Simulation summary

compound  functional  remark  ΔE_rxn (species adsorbed separately) [eV]
the reaction CH2NH2* → CHNH2* + H* on Ru(0001)  r2SCAN+rVV10//rev-vdW-DF2  not checked against measurements  -0.26